Calculated properties

A potassium-for-silicon substitution (K_Si) in zinc-blende SiC was studied in r²SCAN with HSE06 band edges, where its zero-phonon line for hole capture in charge state 0 equals 1.50 eV, its relaxation energy E_rel (hole capture, initial charge 0) equals 0.19 eV, its avg. phonon energy (h⁺ capture at q = 0) equals 85 meV, its Huang–Rhys factor (lower bound) for hole capture in the 0 charge state equals 2.2, its classical energy barrier for hole capture by multiphonon emission at charge 0 equals 2.33 eV and its emission linewidth at 300 K for hole capture by the 0 charge state equals 0.31 eV.
The tungsten interstitial (W_i) in ferroelectric TaLiO3 was studied in r²SCAN with HSE06 band edges (remark: a lower state may be missing; an unsure finite-size correction; the guest may have taken a host atom's site), where its zero-phonon line for hole capture in charge state +5 equals 3.07 eV, its relaxation energy E_rel (hole capture, initial charge +5) equals 1.15 eV, its avg. phonon energy (h⁺ capture at q = +5) equals 75 meV, its Huang–Rhys factor (lower bound) for hole capture in the +5 charge state equals 15.3, its classical energy barrier for hole capture by multiphonon emission at charge +5 equals 0.81 eV and its emission linewidth at 300 K for hole capture by the +5 charge state equals 0.73 eV.
Within DD-RSH-CAM, the tantalum interstitial (Ta_i) in zinc-blende GaAs (F-43m) (remark: a lower state may be missing; this method missed its lab check on levels) is found to have a zero-phonon line for hole capture in charge state +1 of 0.92 eV, a relaxation energy E_rel (hole capture, initial charge +1) of 0.21 eV, an avg. phonon energy (h⁺ capture at q = +1) of 24 meV, a Huang–Rhys factor (lower bound) for hole capture in the +1 charge state of 8.8, a classical energy barrier for hole capture by multiphonon emission at charge +1 of 0.61 eV and a PL peak position for radiative hole capture by the +1 charge state of 0.71 eV.
Within HSE06, the molybdenum interstitial (Mo_i) in zinc telluride (ZnTe) (F-43m) (remark: a lower state may be missing; this method missed its lab check on levels) is found to have a zero-phonon line for hole capture in charge state 0 of 1.39 eV, a relaxation energy E_rel (hole capture, initial charge 0) of 0.22 eV, an avg. phonon energy (h⁺ capture at q = 0) of 20 meV, a Huang–Rhys factor (lower bound) for hole capture in the 0 charge state of 11.1, a classical energy barrier for hole capture by multiphonon emission at charge 0 of 1.56 eV and a PL peak position for radiative hole capture by the 0 charge state of 1.17 eV.
A zirconium-for-aluminum substitution (Zr_Al) in indium aluminum nitride (InAl7N8) (Cm) (ordered compound, not a random alloy, Wyckoff site 4b, 4 × N at d_avg = 1.90 Å) was studied in DD-RSH-CAM (remark: this method missed its lab check on levels), where its zero-phonon line for hole capture in charge state 0 equals 4.78 eV, its relaxation energy E_rel (hole capture, initial charge 0) equals 0.88 eV, its avg. phonon energy (h⁺ capture at q = 0) equals 73 meV, its Huang–Rhys factor (lower bound) for hole capture in the 0 charge state equals 12.2, its classical energy barrier for hole capture by multiphonon emission at charge 0 equals 4.28 eV and its PL peak position for radiative hole capture by the 0 charge state equals 3.89 eV.
Within HSE06, a carbon-for-nitrogen substitution (C_N) in scandium aluminum nitride (ScAl7N8) (Cm) (ordered alloy, 4b site with 3 Al and 1 Sc nearest neighbors at an average distance of 1.91 Å) (remark: not checked against measurements) is found to have an E_ZPL (electron capture, initial charge 0) of 2.95 eV, a Franck–Condon shift for electron capture at charge 0 of 0.78 eV, a ⟨ħω⟩ (e⁻ capture, initial q = 0) of 73 meV, a S (Huang–Rhys, lower bound) for e⁻ capture at q = 0 of 10.6, a classical CC-diagram barrier to nonradiative electron trapping by a defect of charge 0 of 1.52 eV and a PL peak position for radiative electron capture by the 0 charge state of 2.17 eV.
Within HSE06, Co on Be's site in wurtzite BeO (P63mc) (remark: this method missed its lab check on levels) is found to have a zero-phonon line for hole capture in charge state -1 of 6.56 eV, a relaxation energy E_rel (hole capture, initial charge -1) of 1.04 eV, an avg. phonon energy (h⁺ capture at q = -1) of 111 meV, a Huang–Rhys factor (lower bound) for hole capture in the -1 charge state of 9.4, a classical energy barrier for hole capture by multiphonon emission at charge -1 of 7.31 eV and a PL peak position for radiative hole capture by the -1 charge state of 5.52 eV.
The boron interstitial (B_i) in zirconium oxide (ZrO2) (P4_2/nmc) was studied in r²SCAN with HSE06 band edges (remark: a lower state may be missing), where its zero-phonon line for hole capture in charge state -1 equals 4.47 eV, its relaxation energy E_rel (hole capture, initial charge -1) equals 0.85 eV, its avg. phonon energy (h⁺ capture at q = -1) equals 66 meV, its Huang–Rhys factor (lower bound) for hole capture in the -1 charge state equals 13.0, its classical energy barrier for hole capture by multiphonon emission at charge -1 equals 3.84 eV and its emission linewidth at 300 K for hole capture by the -1 charge state equals 0.60 eV.
Within DD-RSH-CAM, a substitutional rhodium impurity (Rh_Si) in Si-I is found to have a zero-phonon line for hole capture in charge state 0 of 0.54 eV.
Within HSE06, a germanium-for-boron substitution (Ge_B) in h-BN (P6_3/mmc) (remark: this method missed its lab check on levels) is found to have a zero-phonon line for hole capture in charge state 0 of 2.95 eV, a relaxation energy E_rel (hole capture, initial charge 0) of 1.65 eV, an avg. phonon energy (h⁺ capture at q = 0) of 61 meV, a Huang–Rhys factor (lower bound) for hole capture in the 0 charge state of 27.2, a classical energy barrier for hole capture by multiphonon emission at charge 0 of 0.26 eV and a PL peak position for radiative hole capture by the 0 charge state of 1.30 eV.
Within HSE06, the nitrogen interstitial (N_i) in B4C (Cm) (remark: a lower state may be missing; this method missed its lab check on levels) is found to have an E_ZPL (electron capture, initial charge 0) of 2.65 eV, a Franck–Condon shift for electron capture at charge 0 of 0.22 eV, a ⟨ħω⟩ (e⁻ capture, initial q = 0) of 112 meV, a S (Huang–Rhys, lower bound) for e⁻ capture at q = 0 of 2.0, a classical CC-diagram barrier to nonradiative electron trapping by a defect of charge 0 of 6.74 eV and a PL peak position for radiative electron capture by the 0 charge state of 2.43 eV.
A platinum-for-gallium substitution (Pt_Ga) in hexagonal GaN was studied in r²SCAN with HSE06 band edges, where its E_ZPL (electron capture, initial charge +1) equals 2.06 eV, its Franck–Condon shift for electron capture at charge +1 equals 0.49 eV, its ⟨ħω⟩ (e⁻ capture, initial q = +1) equals 68 meV, its S (Huang–Rhys, lower bound) for e⁻ capture at q = +1 equals 7.3, its classical CC-diagram barrier to nonradiative electron trapping by a defect of charge +1 equals 1.25 eV and its full width at half maximum of the emission band at 300 K for electron capture at charge +1 equals 0.46 eV.
Interstitial P in monoclinic HfO2 (P21/c) was studied in r²SCAN with HSE06 band edges (remark: a lower state may be missing), where its zero-phonon line for hole capture in charge state -3 equals 3.94 eV, its relaxation energy E_rel (hole capture, initial charge -3) equals 1.08 eV, its avg. phonon energy (h⁺ capture at q = -3) equals 48 meV, its Huang–Rhys factor (lower bound) for hole capture in the -3 charge state equals 22.2, its classical energy barrier for hole capture by multiphonon emission at charge -3 equals 1.91 eV and its emission linewidth at 300 K for hole capture by the -3 charge state equals 0.63 eV.
Within HSE06, a rhodium-for-lanthanum substitution (Rh_La) in A-La2O3 is found to have a zero-phonon line for hole capture in charge state -2 of 2.96 eV, a relaxation energy E_rel (hole capture, initial charge -2) of 1.00 eV, an avg. phonon energy (h⁺ capture at q = -2) of 56 meV, a Huang–Rhys factor (lower bound) for hole capture in the -2 charge state of 17.8, a classical energy barrier for hole capture by multiphonon emission at charge -2 of 0.96 eV and a PL peak position for radiative hole capture by the -2 charge state of 1.96 eV.
A chlorine-for-phosphorus substitution (Cl_P) in zinc-blende BP was studied in DD-RSH-CAM, where its E_ZPL (electron capture, initial charge +2) equals 1.22 eV.
A selenium-for-oxygen substitution (Se_O) in monoclinic Ga2O3 (at the 4i position with 3 Ga nearest neighbours at 1.91 Å on average) was studied in r²SCAN with HSE06 band edges, where its E_ZPL (electron capture, initial charge +2) equals 2.49 eV, its Franck–Condon shift for electron capture at charge +2 equals 2.28 eV, its ⟨ħω⟩ (e⁻ capture, initial q = +2) equals 39 meV, its S (Huang–Rhys, lower bound) for e⁻ capture at q = +2 equals 58.8 and its classical CC-diagram barrier to nonradiative electron trapping by a defect of charge +2 equals 0.01 eV.